First-principles data

| crystal | theory | remark | solute segregation energy from the preferred site in bulk ruthenium (negative for binding) [eV] |
|---|---|---|---|
| grain-boundary diffusion of P along the (11-24)[1-100] symmetric tilt boundary of hcp Ru | DFT (PBEsol) | the same calculation in r2SCAN missed its lab check | -2.22 |